DFT results

The reaction [C2H5O]* + Ru(chd)(CO)3 → [C2H5O]Ru(chd)(CO)2* + CO (Ru(chd)(CO)3 = tricarbonyl(1,3-cyclohexadiene)ruthenium) at a full inhibitor layer of ethanol (bound by EtOH → C2H5O* + ½ H2; 5.7 per nm²) on bare Ru(0001) (1.57 nm² cell, gas at 10 Pa) was studied in transition-state theory on optB88-vdW//r2SCAN+rVV10 (remark: not checked against measurements; a spectator ligand has slipped on or left its metal; from a constrained structure, not a true saddle; the top may be a constrained point on the way into the layer; with estimated vibrations), where its log10 of net reaction events per site per second at 150 °C, disregarding competing reactions equals -27.6, its log10 of net reaction events per site per second at 250 °C, disregarding competing reactions equals -23.0 and its log10 of net reaction events per site per second at 350 °C, disregarding competing reactions equals -19.8.

Within transition-state theory on rev-vdW-DF2//r2SCAN+rVV10, the reaction OH* + HexSH → C6H13S* + H2O (HexSH = hexanethiol) on methyl-terminated amorphous SiO2 with residual OH (2.8 Si-CH3 and 1.4 OH per nm²), a model of SiOCH (1.45 nm² periodic slab, gas held at 10 Pa) (remark: this method missed its lab check on sticking probabilities; one patch of a glass that a learned potential made; the slab may have a lower form) is found to have a log10 of net reaction events per site per second at 150 °C, disregarding competing reactions of -12.0, a log10 of net reaction events per site per second at 250 °C, disregarding competing reactions of -10.0, a log10 of net reaction events per site per second at 350 °C, disregarding competing reactions of -8.7 and a log10 of net reaction events per site per second at 450 °C, disregarding competing reactions of -7.7.

Within transition-state theory on rev-vdW-DF2//r2SCAN+rVV10, the reaction HfCl4 → HfCl3* + Cl* at a full inhibitor layer of trimethoxy(propyl)silane (bound by Si(nPr)(OMe)3 + H* → SiC5H13O2* + CH4O; 2.5 per nm²), less one molecule per cell, on a-HfO2 (6.7 OH/nm²) (1.19 nm² periodic slab, gas held at 10 Pa) (remark: not checked against measurements; from a constrained structure, not a true saddle; one patch of a glass that a learned potential made; the product can fall back, so it assumes a further step that takes 1 s; with estimated vibrations) is found to have a log10 of net reaction events per site per second at 150 °C, disregarding competing reactions of -6.0, a log10 of net reaction events per site per second at 250 °C, disregarding competing reactions of -4.9 and a log10 of net reaction events per site per second at 350 °C, disregarding competing reactions of -5.9.

The reaction [C2H5O]* + Hf(NMe2)4 → NMe2* + [C2H5O]Hf(NMe2)3 (Hf(NMe2)4 = tetrakis(dimethylamido)hafnium) at a full inhibitor layer of ethanol (bound by EtOH + OH* → C2H5O* + H2O; 5.6 per nm²) on Cu2O(100) with a bridging OH density of 5.6 nm⁻², as a model of the native oxide on Cu (1.43 nm² periodic slab, gas held at 10 Pa) was studied in transition-state theory on r2SCAN+rVV10 (remark: not checked against measurements; a higher saddle may lie on the way; from a constrained structure, not a true saddle; in the adsorbed product the ligand only bridges to the surface; with estimated vibrations), where its log10 of net reaction events per site per second at 150 °C, disregarding competing reactions equals -23.0, its log10 of net reaction events per site per second at 250 °C, disregarding competing reactions equals -19.6 and its log10 of net reaction events per site per second at 350 °C, disregarding competing reactions equals -17.3.

Within transition-state theory on rev-vdW-DF2//r2SCAN+rVV10, the reaction MoO2Cl2 → MoO2Cl* + Cl* at a full inhibitor layer of 3-hexyne (bound by hexyne → C6H9* + ½ H2; 3.4 per nm²), less one molecule per cell, on W (110), bare (1.48 nm² periodic slab, gas held at 10 Pa) (remark: not checked against measurements; an unconfirmed saddle; the product can fall back, so it assumes a further step that takes 1 s; with estimated vibrations) is found to have a log10 of net reaction events per site per second at 250 °C, disregarding competing reactions of 2.5, a log10 of net reaction events per site per second at 400 °C, disregarding competing reactions of 2.0 and a log10 of net reaction events per site per second at 550 °C, disregarding competing reactions of 1.6.

The reaction O-H* + MoO2Cl2 → O-MoO2Cl* + HCl at a full inhibitor layer of benzotriazole (bound by benzotriazole + OH* → C6H4N3* + H2O; 3.6 per nm²) on a-Al2O3 (7.2 OH/nm²) (1.11 nm² periodic slab, gas held at 10 Pa) was studied in transition-state theory on rev-vdW-DF2//r2SCAN+rVV10 (remark: not checked against measurements; one patch of a glass that a learned potential made; the slab has a lower form; with estimated vibrations), where its log10 of net reaction events per site per second at 250 °C, disregarding competing reactions equals -12.1, its log10 of net reaction events per site per second at 400 °C, disregarding competing reactions equals -9.7 and its log10 of net reaction events per site per second at 550 °C, disregarding competing reactions equals -8.1.

The reaction SnCl4 → SnCl3* + Cl* (opening one of the surface's Si-Si bonds) on dimerized Si(100)-(2×1) surface saturated with one H atom per dimer atom (1.18 nm² periodic slab, gas held at 10 Pa) was studied in transition-state theory on r2SCAN+rVV10 (remark: this method missed its lab check on sticking probabilities; other bonds change too; with estimated vibrations), where its log10 of net reaction events per site per second at 150 °C, disregarding competing reactions equals -12.1, its log10 of net reaction events per site per second at 250 °C, disregarding competing reactions equals -9.7, its log10 of net reaction events per site per second at 350 °C, disregarding competing reactions equals -8.1 and its log10 of net reaction events per site per second at 450 °C, disregarding competing reactions equals -7.2.

Within transition-state theory on optB88-vdW//r2SCAN+rVV10, the reaction [C2H5O]* + MoOCl4 → Cl* + [C2H5O]MoOCl3 at a full inhibitor layer of ethanol (bound by EtOH → C2H5O* + ½ H2; 6.7 per nm²), less one molecule per cell, on clean TiN(100) (1.78 nm² periodic slab, gas held at 10 Pa) (remark: not checked against measurements; no saddle was found; the adsorbed product is only the whole precursor, with a bridging ligand; the products lie above the transition state; with estimated vibrations) is found to have a log10 of net reaction events per site per second at 250 °C, disregarding competing reactions of -1.6, a log10 of net reaction events per site per second at 400 °C, disregarding competing reactions of 3.2 and a log10 of net reaction events per site per second at 550 °C, disregarding competing reactions of 4.1.

The reaction [C2H3O2]* + RuCp2 → C5H5* + [C2H3O2]Ru(C5H5) (RuCp2 = bis(cyclopentadienyl)ruthenium) at a full inhibitor layer of acetic acid (bound by AcOH + NH2* → C2H3O2* + NH3; 4.3 per nm²), less one molecule per cell, on a-Si3N4 surface bearing 4.3 NH2 groups and 4.3 NH groups per nm² (1.16 nm² periodic slab, gas held at 10 Pa) was studied in transition-state theory on optB88-vdW//r2SCAN+rVV10 (remark: not checked against measurements; from a constrained structure, not a true saddle; its edge-sharing tetrahedra may be unusually reactive; one patch of a glass that a learned potential made; the final products' energy is unknown; the slab has a lower form; with estimated vibrations), where its log10 of net reaction events per site per second at 150 °C, disregarding competing reactions equals -45.4, its log10 of net reaction events per site per second at 250 °C, disregarding competing reactions equals -36.9 and its log10 of net reaction events per site per second at 350 °C, disregarding competing reactions equals -31.0.

Within transition-state theory on ωB97M-V//r2SCAN+rVV10, the reaction EtOH → OEt* + H* (by O-H scission; EtOH = ethanol) on a-WO3 surface (4.1 OH nm⁻²) representing the native oxide of tungsten (1.46 nm² periodic slab, gas held at 10 Pa) (remark: r2SCAN+rVV10 missed its lab check on sticking probabilities; one patch of a glass that a learned potential made; the product can fall back, so it assumes a further step that takes 1 s; with estimated vibrations) is found to have a log10 of net reaction events per site per second at 150 °C, disregarding competing reactions of -6.7, a log10 of net reaction events per site per second at 250 °C, disregarding competing reactions of -8.0, a log10 of net reaction events per site per second at 350 °C, disregarding competing reactions of -8.8 and a log10 of net reaction events per site per second at 450 °C, disregarding competing reactions of -9.4.

Within transition-state theory on rev-vdW-DF2//r2SCAN+rVV10, the reaction O-H* + MoCl5 → O-MoCl4* + HCl at a full inhibitor layer of (dimethylamino)trimethylsilane (bound by SiMe3(NMe2) + H* → SiC3H9* + C2H7N; 2.5 per nm²), less one molecule per cell, on amorphous Si2N2O with 1.7 NH2, 3.4 OH and 3.4 NH per nm² (1.18 nm² cell, gas at 10 Pa) (remark: not checked against measurements; an unconfirmed saddle; its edge-sharing tetrahedra may be unusually reactive; one patch of a glass that a learned potential made; the slab has a lower form; with estimated vibrations) is found to have a log10 of net reaction events per site per second at 250 °C, disregarding competing reactions of -3.9, a log10 of net reaction events per site per second at 400 °C, disregarding competing reactions of -3.8 and a log10 of net reaction events per site per second at 550 °C, disregarding competing reactions of -3.7.

The reaction RuCpEt(CO)2 → Ru(C5H5)Et(CO)* + CO (RuCpEt(CO)2 = dicarbonyl(cyclopentadienyl)(ethyl)ruthenium) on a-Ta2O5 (4.7 OH/nm²) (1.27 nm² periodic slab, gas held at 10 Pa) was studied in transition-state theory on optB88-vdW//r2SCAN+rVV10 (remark: r2SCAN+rVV10 missed its lab check on sticking probabilities; one patch of a glass that a learned potential made; the saddle may be that of another motion; the slab has a lower form; with estimated vibrations), where its log10 of net reaction events per site per second at 150 °C, disregarding competing reactions equals -12.6, its log10 of net reaction events per site per second at 250 °C, disregarding competing reactions equals -10.3, its log10 of net reaction events per site per second at 350 °C, disregarding competing reactions equals -8.9 and its log10 of net reaction events per site per second at 450 °C, disregarding competing reactions equals -7.9.